FrPb2F5 in I4/mmm; DFT-HSE06; energy of formation -2.4 eV/atom